Relaxed structures from a DFT study of a Si vacancy near the interface of pseudomorphic Si0.5Ge0.5 on Si(001)

They can include metastable forms and reference structures, such as a clean host or a free molecule. Learned potentials proposed many of the starting structures, and made any amorphous part.

A periodic cell (Ge60Si179, charge +2), relaxed in HSE06:
239
Lattice="12.174 0 0 0 12.174 0 0 0 33.1968" pbc="T T T"
Ge 7.908 0.599 0.692
Si 11.592 1.821 0.674
Si 3.044 3.023 0.732
Si 6.673 4.268 0.67
Ge 10.344 5.473 0.667
Ge 1.832 6.67 0.716
Si 5.461 7.969 0.686
Ge 9.115 9.164 0.703
Ge 0.625 10.31 0.701
Si 4.266 11.574 0.727
Ge 6.072 6.113 2.05
Ge 0.024 0.023 2.112
Si 3.651 1.208 2.112
Ge 7.247 2.456 2.11
Ge 10.996 3.63 2.1
Si 2.412 4.815 2.112
Ge 9.786 7.319 2.131
Si 1.228 8.497 2.125
Si 4.892 9.766 2.096
Si 8.477 10.964 2.127
Si 1.863 0.616 3.514
Si 5.441 1.791 3.517
Ge 9.125 3.044 3.522
Si 0.626 4.259 3.521
Ge 4.229 5.476 3.498
Ge 7.896 6.732 3.526
Si 11.638 7.88 3.519
Ge 3.057 9.152 3.509
Si 6.679 10.366 3.51
Ge 10.316 11.559 3.509
Si 6.078 0 4.899
Ge 1.221 2.428 4.944
Ge 4.859 3.619 4.943
Si 0.024 6.066 4.887
Si 3.646 7.306 4.9
Si 7.283 8.567 4.895
Ge 10.993 9.702 4.906
Si 2.466 11.008 4.904
Ge 9.721 1.214 4.994
Ge 8.493 4.876 4.965
Si 7.844 0.619 6.328
Ge 10.394 5.479 6.346
Ge 1.843 6.661 6.311
Ge 5.473 7.904 6.289
Ge 9.12 9.091 6.321
Ge 0.645 10.425 6.335
Si 4.265 11.6 6.275
Si 11.574 1.816 6.377
Si 3.034 3.057 6.365
Si 6.682 4.219 6.354
Ge 3.655 1.217 7.744
Si 7.258 2.416 7.716
Si 10.991 3.627 7.725
Si 2.462 4.851 7.748
Ge 1.201 8.525 7.735
Ge 4.85 9.78 7.697
Ge 8.549 10.99 7.721
Si 0.006 0.042 7.788
Ge 6.08 6.052 7.754
Si 9.718 7.279 7.757
Si 5.482 1.868 9.146
Ge 9.127 3.015 9.074
Si 7.922 6.693 9.123
Ge 6.699 10.371 9.148
Si 10.38 11.547 9.141
Si 1.819 0.625 9.162
Ge 0.629 4.239 9.158
Si 4.243 5.444 9.152
Ge 11.526 7.904 9.181
Ge 3.034 9.154 9.178
Ge 9.736 1.183 10.548
Si 4.831 3.643 10.536
Ge 8.518 4.87 10.518
Si 2.4 11.001 10.533
Ge 6.109 0.066 10.574
Si 1.268 2.42 10.576
Si 0.037 6.078 10.564
Ge 3.657 7.264 10.583
Ge 7.312 8.497 10.563
Si 10.911 9.752 10.555
Ge 10.376 5.491 11.949
Ge 0.584 10.367 11.934
Ge 4.213 11.608 11.946
Si 7.937 0.62 12.008
Ge 11.603 1.806 11.968
Si 3.054 3.055 11.962
Ge 6.667 4.221 11.952
Si 1.819 6.635 11.973
Si 5.491 7.882 11.967
Si 9.121 9.182 11.96
Ge 1.208 8.486 13.342
Ge 4.882 9.728 13.333
Si 3.647 1.262 13.351
Si 7.337 2.425 13.376
Ge 10.967 3.652 13.415
Si 2.438 4.851 13.374
Ge 6.056 6.075 13.415
Ge 9.687 7.338 13.371
Si 8.561 10.981 13.354
Si 12.156 12.153 13.386
Ge 1.827 0.618 14.739
Ge 5.484 1.833 14.77
Si 9.101 3.068 14.778
Si 0.647 4.273 14.771
Si 4.218 5.457 14.806
Si 7.9 6.655 14.8
Ge 11.53 7.951 14.814
Ge 3.062 9.071 14.789
Ge 6.731 10.381 14.76
Si 10.355 11.556 14.756
Si 6.083 0.004 16.189
Ge 9.731 1.223 16.152
Ge 1.231 2.456 16.207
Si 4.869 3.665 16.183
Si 8.515 4.856 16.183
Ge 0.011 6.07 16.197
Si 3.654 7.257 16.212
Ge 7.312 8.502 16.192
Si 10.931 9.798 16.204
Ge 2.433 10.945 16.19
Si 7.89 0.605 17.55
Si 11.553 1.835 17.578
Si 3.098 3.056 17.59
Si 6.679 4.265 17.551
Si 10.32 5.462 17.563
Si 1.848 6.691 17.588
Si 5.469 7.895 17.578
Si 9.134 9.142 17.585
Si 0.58 10.352 17.573
Si 4.285 11.563 17.559
Si 12.165 0.008 18.922
Si 3.666 1.178 18.947
Si 7.314 2.418 18.931
Si 10.945 3.657 18.93
Si 2.444 4.859 18.945
Si 6.089 6.08 18.937
Si 9.748 7.31 18.923
Si 1.207 8.521 18.92
Si 4.851 9.752 18.941
Si 8.508 10.996 18.948
Si 1.815 0.612 20.282
Si 5.475 1.848 20.28
Si 9.12 3.068 20.286
Si 0.602 4.26 20.284
Si 4.271 5.457 20.288
Si 7.914 6.72 20.271
Si 11.571 7.905 20.287
Si 3.036 9.111 20.281
Si 6.696 10.319 20.276
Si 10.35 11.572 20.289
Si 9.694 1.219 21.621
Si 1.191 2.43 21.639
Si 8.514 4.895 21.649
Si 0.003 6.084 21.647
Si 3.658 7.289 21.649
Si 10.976 9.744 21.634
Si 2.466 10.961 21.613
Si 4.87 3.627 21.685
Si 7.309 8.544 21.678
Si 7.903 0.616 23.013
Si 11.535 1.824 23.009
Si 3.012 3.048 23.006
Si 6.698 4.277 23.012
Si 10.348 5.483 23.003
Si 1.828 6.693 23.003
Si 5.48 7.901 23.006
Si 9.159 9.13 23.008
Si 0.63 10.354 23.007
Si 4.257 11.562 23.009
Si 12.17 0.002 24.349
Si 3.68 1.237 24.341
Si 4.912 9.744 24.343
Si 8.493 10.944 24.343
Si 7.269 2.435 24.351
Si 10.946 3.654 24.359
Si 2.429 4.875 24.369
Si 6.087 6.09 24.379
Si 9.746 7.301 24.369
Si 1.225 8.524 24.355
Si 1.83 0.6 25.703
Si 5.474 1.831 25.738
Si 9.132 3.027 25.714
Si 0.602 4.265 25.721
Si 4.257 5.478 25.725
Si 7.919 6.696 25.726
Si 11.57 7.918 25.722
Si 3.043 9.151 25.704
Si 6.7 10.346 25.739
Si 10.34 11.579 25.71
Si 6.086 0.001 27.085
Si 9.734 1.215 27.083
Si 1.228 2.44 27.066
Si 4.868 3.659 27.09
Si 8.513 4.859 27.076
Si -0.001 6.091 27.082
Si 3.658 7.316 27.066
Si 7.307 8.514 27.089
Si 10.945 9.743 27.071
Si 2.441 10.965 27.071
Si 7.909 0.608 28.445
Si 11.577 1.823 28.43
Si 3.044 3.047 28.441
Si 6.697 4.255 28.447
Si 10.346 5.471 28.434
Si 1.829 6.711 28.432
Si 5.475 7.909 28.436
Si 9.127 9.134 28.445
Si 0.606 10.36 28.425
Si 4.259 11.569 28.441
Si 0.013 0.005 29.796
Si 3.65 1.221 29.799
Si 7.3 2.428 29.809
Si 10.964 3.649 29.794
Si 2.442 4.881 29.793
Si 6.079 6.083 29.797
Si 9.728 7.298 29.793
Si 1.215 8.536 29.788
Si 4.867 9.736 29.788
Si 8.519 10.961 29.805
Si 0.623 4.258 31.149
Si 11.56 7.917 31.138
Si 10.357 11.575 31.147
Si 1.837 0.607 31.17
Si 5.466 1.829 31.168
Si 9.136 3.035 31.153
Si 4.261 5.481 31.169
Si 7.898 6.696 31.156
Si 3.045 9.137 31.153
Si 6.683 10.349 31.152
Si 9.769 1.222 32.517
Si 1.238 2.438 32.527
Si 4.845 3.649 32.536
Si 8.487 4.854 32.498
Si 0.006 6.092 32.48
Si 3.666 7.321 32.517
Si 7.277 8.524 32.51
Si 10.954 9.745 32.492
Si 2.473 10.958 32.527
Si 6.055 12.165 32.514

A periodic cell (Ge60Si179, charge +1, net moment 1 μB), relaxed in HSE06:
239
Lattice="12.174 0 0 0 12.174 0 0 0 33.1968" pbc="T T T"
Ge 7.91 0.593 0.688
Si 11.593 1.815 0.671
Si 3.045 3.016 0.729
Si 6.676 4.261 0.665
Ge 10.346 5.467 0.663
Ge 1.834 6.664 0.713
Si 5.464 7.963 0.683
Ge 9.117 9.159 0.698
Ge 0.627 10.304 0.696
Si 4.267 11.568 0.724
Ge 6.074 6.107 2.047
Ge 0.025 0.017 2.109
Si 3.652 1.203 2.11
Ge 7.249 2.451 2.107
Ge 10.998 3.625 2.098
Si 2.414 4.81 2.11
Ge 9.787 7.315 2.128
Si 1.229 8.492 2.122
Si 4.893 9.761 2.093
Si 8.479 10.959 2.124
Si 1.863 0.615 3.513
Si 5.441 1.79 3.516
Ge 9.125 3.044 3.521
Si 0.626 4.258 3.519
Ge 4.229 5.475 3.497
Ge 7.897 6.732 3.525
Si 11.638 7.879 3.518
Ge 3.056 9.151 3.507
Si 6.679 10.365 3.508
Ge 10.315 11.558 3.507
Si 6.078 0 4.898
Ge 1.221 2.429 4.944
Ge 4.859 3.619 4.943
Si 0.023 6.066 4.887
Si 3.645 7.306 4.899
Si 7.282 8.568 4.894
Ge 10.993 9.703 4.906
Si 2.466 11.008 4.904
Ge 9.721 1.214 4.994
Ge 8.493 4.876 4.966
Si 7.842 0.623 6.328
Ge 10.392 5.483 6.348
Ge 1.842 6.665 6.313
Ge 5.47 7.909 6.289
Ge 9.118 9.095 6.322
Ge 0.643 10.429 6.336
Si 4.263 11.604 6.276
Si 11.573 1.821 6.378
Si 3.033 3.061 6.367
Si 6.681 4.223 6.356
Ge 3.654 1.222 7.747
Si 7.257 2.421 7.719
Si 10.99 3.632 7.728
Ge 1.199 8.53 7.738
Ge 4.847 9.786 7.7
Ge 8.548 10.995 7.722
Si 0.006 0.049 7.789
Si 2.46 4.856 7.751
Ge 6.076 6.058 7.755
Si 9.716 7.285 7.759
Si 5.479 1.878 9.15
Ge 9.124 3.024 9.079
Si 7.917 6.703 9.124
Si 10.378 11.558 9.142
Si 1.816 0.634 9.167
Ge 0.626 4.247 9.163
Si 4.238 5.453 9.157
Ge 11.522 7.912 9.184
Ge 3.03 9.164 9.182
Ge 6.696 10.381 9.15
Si 4.828 3.653 10.542
Ge 8.511 4.881 10.52
Si 2.396 11.011 10.54
Ge 6.105 0.076 10.579
Ge 9.735 1.192 10.554
Si 1.265 2.429 10.583
Si 0.032 6.088 10.569
Ge 3.651 7.276 10.588
Ge 7.308 8.509 10.565
Si 10.909 9.765 10.556
Ge 0.579 10.378 11.942
Si 7.933 0.634 12.014
Ge 11.6 1.816 11.977
Si 3.05 3.069 11.97
Ge 6.663 4.235 11.96
Ge 10.366 5.505 11.952
Si 1.812 6.651 11.98
Si 5.486 7.897 11.971
Si 9.118 9.2 11.96
Ge 4.209 11.621 11.953
Ge 4.88 9.742 13.341
Si 3.643 1.276 13.359
Si 7.331 2.437 13.383
Ge 10.954 3.666 13.416
Si 2.433 4.87 13.379
Ge 6.052 6.094 13.42
Ge 9.684 7.36 13.369
Ge 1.202 8.501 13.356
Si 8.555 10.996 13.361
Si 12.152 12.164 13.398
Ge 1.825 0.631 14.752
Ge 5.478 1.849 14.781
Si 9.094 3.079 14.789
Si 0.633 4.29 14.766
Si 4.214 5.48 14.813
Si 7.901 6.683 14.799
Ge 11.517 7.971 14.828
Ge 3.059 9.09 14.8
Ge 6.727 10.399 14.772
Si 10.346 11.572 14.767
Si 6.077 0.021 16.203
Ge 9.716 1.231 16.172
Ge 1.217 2.482 16.199
Si 4.86 3.69 16.182
Si 8.51 4.884 16.172
Ge 0.004 6.085 16.2
Si 3.658 7.283 16.226
Ge 7.308 8.52 16.204
Si 10.913 9.816 16.223
Ge 2.439 10.962 16.209
Si 6.684 4.293 17.537
Si 7.873 0.623 17.581
Si 11.551 1.845 17.582
Si 3.08 3.071 17.578
Si 10.313 5.472 17.566
Si 1.843 6.706 17.589
Si 5.47 7.931 17.604
Si 9.113 9.17 17.619
Si 0.575 10.366 17.579
Si 4.286 11.591 17.589
Si 12.17 0.019 18.932
Si 3.671 1.237 18.938
Si 7.277 2.463 18.916
Si 10.934 3.661 18.936
Si 2.44 4.876 18.94
Si 6.083 6.098 18.933
Si 9.742 7.318 18.928
Si 1.205 8.533 18.922
Si 4.869 9.79 18.981
Si 8.465 11.012 18.999
Si 1.836 0.623 20.277
Si 5.483 1.846 20.298
Si 9.1 3.054 20.279
Si 0.6 4.263 20.28
Si 4.261 5.487 20.29
Si 7.914 6.707 20.275
Si 11.571 7.907 20.289
Si 3.033 9.133 20.282
Si 10.348 11.572 20.29
Si 6.663 10.383 20.42
Si 9.659 1.2 21.622
Si 1.185 2.428 21.635
Si 4.856 3.655 21.64
Si 8.51 4.879 21.646
Si 0.003 6.083 21.646
Si 3.658 7.313 21.644
Si 10.988 9.746 21.638
Si 2.511 10.984 21.618
Si 7.319 8.523 21.68
Si 4.408 11.535 22.94
Si 7.84 0.529 22.981
Si 11.521 1.806 22.997
Si 3.028 3.033 22.987
Si 6.684 4.251 22.995
Si 10.348 5.467 22.998
Si 1.836 6.685 22.998
Si 5.491 7.88 23.013
Si 9.171 9.11 23.012
Si 0.662 10.354 22.996
Si 3.719 1.198 24.29
Si 7.261 2.393 24.316
Si 4.916 9.723 24.345
Si 0.005 12.165 24.341
Si 10.947 3.637 24.351
Si 2.435 4.855 24.357
Si 6.091 6.061 24.374
Si 9.755 7.283 24.369
Si 1.233 8.515 24.351
Si 8.508 10.921 24.351
Si 1.862 0.585 25.669
Si 5.477 1.813 25.722
Si 9.123 2.999 25.688
Si 0.608 4.248 25.709
Si 4.26 5.459 25.72
Si 7.921 6.676 25.721
Si 11.579 7.903 25.718
Si 3.055 9.132 25.701
Si 6.709 10.319 25.739
Si 10.354 11.559 25.706
Si 1.245 2.419 27.044
Si 9.74 1.199 27.07
Si 4.871 3.639 27.081
Si 8.514 4.833 27.061
Si 0.006 6.074 27.075
Si 3.661 7.297 27.063
Si 7.313 8.494 27.089
Si 10.954 9.726 27.07
Si 2.447 10.952 27.057
Si 6.092 12.158 27.073
Si 7.914 0.593 28.435
Si 11.588 1.809 28.412
Si 3.048 3.032 28.433
Si 6.7 4.239 28.438
Si 10.348 5.452 28.421
Si 1.833 6.693 28.429
Si 5.478 7.892 28.433
Si 9.134 9.117 28.441
Si 0.615 10.347 28.417
Si 4.264 11.556 28.431
Si 3.654 1.207 29.792
Si 7.305 2.414 29.801
Si 10.972 3.633 29.781
Si 2.445 4.866 29.788
Si 6.083 6.066 29.792
Si 9.733 7.28 29.786
Si 1.221 8.524 29.782
Si 4.87 9.723 29.781
Si 8.523 10.948 29.797
Si 0.017 12.167 29.786
Si 9.142 3.024 31.143
Si 0.625 4.246 31.144
Si 11.564 7.906 31.131
Si 3.05 9.126 31.148
Si 6.686 10.339 31.145
Si 10.361 11.565 31.139
Si 1.84 0.597 31.163
Si 5.469 1.818 31.161
Si 4.263 5.468 31.164
Si 7.902 6.684 31.15
Si 9.773 1.212 32.511
Si 1.24 2.428 32.523
Si 4.848 3.638 32.533
Si 8.492 4.843 32.492
Si 0.01 6.082 32.475
Si 3.67 7.311 32.512
Si 7.28 8.514 32.504
Si 10.957 9.736 32.484
Si 2.475 10.949 32.522
Si 6.057 12.155 32.509

A periodic cell (Ge60Si179), relaxed in HSE06:
239
Lattice="12.174 0 0 0 12.174 0 0 0 33.1968" pbc="T T T"
Ge 10.345 5.472 0.646
Ge 7.91 0.597 0.677
Si 11.594 1.823 0.651
Si 3.043 3.024 0.714
Si 6.673 4.268 0.656
Ge 1.831 6.67 0.695
Si 5.462 7.969 0.673
Ge 9.115 9.163 0.684
Ge 0.624 10.307 0.677
Si 4.265 11.574 0.713
Ge 6.072 6.113 2.042
Ge 0.024 0.022 2.094
Si 3.65 1.209 2.101
Ge 7.248 2.455 2.099
Ge 10.996 3.629 2.086
Si 2.41 4.816 2.099
Ge 9.788 7.318 2.117
Si 1.227 8.496 2.111
Si 4.891 9.766 2.086
Si 8.478 10.962 2.116
Si 1.861 0.615 3.506
Si 5.441 1.791 3.512
Ge 9.126 3.044 3.517
Si 0.624 4.258 3.514
Ge 4.226 5.476 3.492
Ge 7.898 6.732 3.52
Si 11.638 7.88 3.512
Ge 3.055 9.152 3.503
Si 6.68 10.366 3.505
Ge 10.317 11.559 3.501
Si 6.078 -0.001 4.899
Ge 1.219 2.427 4.943
Ge 4.858 3.619 4.943
Si 0.024 6.065 4.886
Si 3.644 7.306 4.899
Si 7.284 8.567 4.894
Ge 10.995 9.703 4.905
Si 2.465 11.008 4.903
Ge 9.722 1.213 4.993
Ge 8.495 4.875 4.965
Si 7.844 0.618 6.333
Ge 1.841 6.661 6.317
Ge 5.471 7.905 6.292
Ge 9.122 9.091 6.326
Ge 0.645 10.425 6.343
Si 4.264 11.601 6.28
Si 11.573 1.815 6.385
Si 3.032 3.057 6.371
Si 6.683 4.219 6.358
Ge 10.395 5.478 6.353
Si 7.259 2.415 7.726
Si 10.991 3.626 7.738
Ge 1.2 8.525 7.749
Ge 4.849 9.781 7.707
Ge 8.55 10.99 7.732
Si 0.006 0.042 7.804
Ge 3.654 1.217 7.755
Si 2.46 4.851 7.759
Ge 6.08 6.052 7.761
Si 9.72 7.279 7.768
Ge 9.127 3.013 9.092
Si 7.921 6.692 9.135
Si 1.818 0.629 9.183
Si 5.482 1.869 9.159
Ge 0.628 4.24 9.178
Si 4.242 5.445 9.164
Ge 11.525 7.903 9.202
Ge 3.033 9.157 9.195
Ge 6.699 10.37 9.162
Si 10.379 11.544 9.163
Ge 8.513 4.869 10.536
Ge 6.108 0.066 10.591
Ge 9.739 1.181 10.574
Si 1.27 2.425 10.605
Si 4.831 3.644 10.553
Si 0.035 6.077 10.592
Ge 3.66 7.265 10.601
Ge 7.313 8.496 10.58
Si 10.909 9.748 10.585
Si 2.398 11.004 10.558
Si 7.934 0.619 12.032
Ge 11.605 1.805 12.003
Si 3.06 3.063 11.995
Ge 6.662 4.222 11.977
Ge 10.366 5.49 11.975
Si 1.826 6.638 11.998
Si 5.494 7.883 11.991
Si 9.115 9.173 11.994
Ge 0.583 10.368 11.967
Ge 4.215 11.61 11.972
Si 3.651 1.265 13.381
Si 7.327 2.423 13.401
Ge 10.956 3.654 13.446
Si 2.453 4.866 13.414
Ge 6.056 6.077 13.445
Ge 9.67 7.324 13.415
Ge 1.219 8.486 13.373
Ge 4.893 9.73 13.361
Si 8.555 10.98 13.384
Si 12.157 12.153 13.43
Ge 1.841 0.613 14.782
Ge 5.482 1.832 14.814
Si 9.084 3.064 14.811
Si 0.646 4.276 14.788
Ge 11.531 7.949 14.83
Ge 3.078 9.075 14.823
Ge 6.733 10.382 14.805
Si 10.342 11.562 14.794
Si 4.233 5.48 14.867
Si 7.883 6.635 14.863
Si 6.083 0.005 16.243
Ge 9.688 1.223 16.198
Ge 1.223 2.466 16.223
Si 4.865 3.668 16.226
Ge 0.011 6.071 16.216
Ge 7.314 8.499 16.238
Si 10.939 9.79 16.218
Ge 2.478 10.945 16.24
Si 8.475 4.815 16.253
Si 3.695 7.299 16.284
Si 7.867 0.593 17.641
Si 11.535 1.839 17.578
Si 3.078 3.062 17.614
Si 10.316 5.445 17.578
Si 1.852 6.71 17.604
Si 9.156 9.136 17.61
Si 0.598 10.349 17.573
Si 6.65 4.183 17.668
Si 5.497 7.979 17.699
Si 4.31 11.577 17.652
Si 12.166 0.009 18.893
Si 10.905 3.635 18.949
Si 9.767 7.293 18.931
Si 1.247 8.543 18.94
Si 3.642 1.224 18.983
Si 2.425 4.876 18.954
Si 6.089 6.08 18.962
Si 8.534 10.953 18.982
Si 7.169 2.295 19.124
Si 4.995 9.876 19.136
Si 1.774 0.625 20.255
Si 9.08 3.004 20.311
Si 0.577 4.258 20.286
Si 4.251 5.478 20.303
Si 7.935 6.697 20.285
Si 11.595 7.907 20.289
Si 3.075 9.176 20.307
Si 10.392 11.559 20.262
Si 5.295 1.59 20.617
Si 6.876 10.579 20.61
Si 9.724 1.165 21.627
Si 1.181 2.436 21.638
Si 8.507 4.859 21.649
Si 0.003 6.084 21.65
Si 3.666 7.324 21.649
Si 10.987 9.738 21.633
Si 2.44 11.017 21.621
Si 4.812 3.641 21.671
Si 7.367 8.53 21.66
Si 7.808 0.307 22.695
Si 4.363 11.875 22.684
Si 11.537 1.806 22.998
Si 2.976 3.101 23.022
Si 6.67 4.231 22.984
Si 10.348 5.453 22.995
Si 1.828 6.722 22.995
Si 5.507 7.949 22.979
Si 9.195 9.075 23.021
Si 0.629 10.372 22.994
Si 4.931 9.925 24.149
Si 7.246 2.256 24.158
Si 3.632 1.254 24.303
Si 10.938 3.626 24.346
Si 6.087 6.09 24.339
Si 1.234 8.552 24.342
Si 8.54 10.922 24.305
Si 12.17 0.002 24.352
Si 2.399 4.913 24.373
Si 9.776 7.263 24.373
Si 5.474 1.815 25.648
Si 9.067 2.95 25.602
Si 3.109 9.226 25.591
Si 6.697 10.36 25.649
Si 1.828 0.614 25.683
Si 0.581 4.267 25.715
Si 4.26 5.493 25.697
Si 7.915 6.68 25.699
Si 11.592 7.915 25.716
Si 10.342 11.565 25.689
Si 6.086 0 27.027
Si 9.726 1.208 27.044
Si 1.224 2.441 27.048
Si 4.883 3.647 27.029
Si 8.498 4.806 27.003
Si 3.673 7.368 26.993
Si 7.292 8.525 27.027
Si 2.449 10.97 27.032
Si -0.001 6.091 27.076
Si 10.949 9.741 27.053
Si 7.9 0.604 28.405
Si 11.565 1.826 28.398
Si 3.059 3.046 28.399
Si 6.694 4.246 28.408
Si 10.324 5.45 28.387
Si 1.851 6.73 28.385
Si 5.477 7.917 28.397
Si 9.113 9.134 28.402
Si 0.618 10.356 28.393
Si 4.267 11.571 28.4
Si 2.46 4.891 29.747
Si 9.711 7.288 29.747
Si 0.013 0.005 29.761
Si 3.656 1.221 29.767
Si 7.298 2.423 29.778
Si 10.96 3.648 29.767
Si 6.08 6.082 29.757
Si 1.22 8.537 29.762
Si 4.869 9.74 29.757
Si 8.513 10.959 29.772
Si 1.839 0.609 31.138
Si 5.466 1.827 31.145
Si 9.133 3.034 31.129
Si 0.631 4.264 31.108
Si 4.266 5.481 31.142
Si 7.892 6.694 31.128
Si 11.552 7.91 31.097
Si 3.049 9.137 31.128
Si 6.682 10.349 31.129
Si 10.357 11.571 31.115
Si 9.77 1.218 32.493
Si 1.241 2.443 32.498
Si 4.847 3.649 32.516
Si 8.483 4.853 32.477
Si 0.006 6.091 32.45
Si 3.67 7.321 32.496
Si 7.275 8.522 32.489
Si 10.952 9.739 32.462
Si 2.474 10.961 32.504
Si 6.055 12.164 32.496
